Simulation summary

1. hydroxylated α-cristobalite SiO2(101) (single silanols, 4.9 OH/nm²), O atom (in CH3O3Zn; bonded to C, O and Zn) of the adsorbed product of the step O-ZnMe* + O3 → O-Zn(OOOMe)* (earlier: ZnMe2 binds at O-H and loses Me as CH4), at a coverage of 0.61/nm²: r2SCAN ΔSCF on r2SCAN+rVV10 geometries (remark: its lab check passed, but had no case like this; the product may have lower forms; less sure, as electrons probably drifted into a level that the hole pulls down) core-level O 1s binding energy (from the vacuum level of the adsorbate-free surface, calibrated to one measured line) 539.78 eV, core-level O 1s binding-energy shift (relative to the substrate's own line) 1.81 eV, final-state (screening) part of the O 1s shift (relative to the substrate's own line) -0.45 eV
2. F-terminated m-HfO2(-111) (18.3 F nm⁻²), O atom (bonded to O, and to Hf of the surface) of intact adsorbed O3, at a coverage of 0.76/nm²: HSE06 ΔSCF on r2SCAN+rVV10 geometries (remark: its lab check passed, but had no case like this; the surface is metastable, as it has a lower form; less sure, as electrons probably drifted into a level that the hole pulls down) core-level O 1s binding energy (from the vacuum level of the adsorbate-free surface, calibrated to one measured line) 540.84 eV, core-level O 1s binding-energy shift (relative to the substrate's own line) 2.89 eV
3. hydroxyl-covered (0001) face of alpha-Al2O3 bearing 15.3 bridged OH groups per square nanometre, O atom (in a molecule with no bond to the surface; bonded to C and Si; accepting an H bond from O; one of 3 alike) of intact adsorbed SiPh(OMe)3, at a coverage of 0.73/nm²: HSE06 ΔSCF on r2SCAN+rVV10 geometries (remark: its lab check passed, but had no case like this) core-level O 1s binding energy (from the vacuum level of the adsorbate-free surface, calibrated to one measured line) 537.44 eV, core-level O 1s binding-energy shift (relative to the substrate's own line) 3.28 eV
4. hydroxylated monoclinic ZrO2(-111), with 4.5 bridging OH per nm², O atom (bonded to C; accepting an H bond from O) of intact adsorbed CoCp(CO)2, coverage 0.75 per nm²: r2SCAN ΔSCF on r2SCAN+rVV10 geometries (remark: its lab check passed, but had no case like this) core-level O 1s binding energy (from the vacuum level of the adsorbate-free surface, calibrated to one measured line) 538.63 eV, core-level O 1s binding-energy shift (relative to the substrate's own line) 3.97 eV, initial-state part of the O 1s shift (relative to the substrate's own line) 3.10 eV, final-state (screening) part of the O 1s shift (relative to the substrate's own line) 0.87 eV
5. hydroxylated h-La2O3(0001) with 10.0 OH nm⁻², surface O atom (bonded to H and 2 La, and to Si of the adsorbate; donating an H bond to Cl; 0.3 Å above the adsorbate-free surface's top heavy atom; one of 2 alike) beside reacted SiH2Cl2 (split into SiH2 (on O) and 2 × Cl (on La)), at a coverage of 0.83/nm²: r2SCAN ΔSCF on r2SCAN+rVV10 geometries (remark: its lab check passed, but had no case like this; one of several forms of this termination; the surface is metastable, as it has a lower form; other products may be lower; a little less sure, as it converged slowly) core-level O 1s binding energy (from the vacuum level of the adsorbate-free surface, calibrated to one measured line) 536.55 eV